First-principles data

We ran r²SCAN on Ba2O16Zr7 (space group R-3) and found that its shear modulus is 86 GPa and its Young's modulus is 224 GPa.
We ran r²SCAN+rVV10 on In4K14O13 (space group P2_1/c) and found that its shear modulus is 17 GPa and its Young's modulus is 44 GPa.